Computed values

formula	space group	system	functional	remark	A(¹¹B) principal value (smallest in magnitude) [MHz]	intermediate-magnitude principal value of A(¹¹B) [MHz]	¹¹B principal hyperfine component Azz (largest in magnitude) [MHz]	core spin-polarisation contribution to the ¹¹B Fermi contact term [MHz]
BN	F-43m, no. 216	titanium on the boron site, charge -1, spin 1, about Td symmetry, nucleus: B with 4 N at 1.49 to 1.59 Å, 2.61 Å from the atom with the most spin, mean of 12 alike	hybrid DFT (HSE06)	in a test radical the isotropic part was over 25% off the all-electron value	5.76	6.08	9.20	-0.28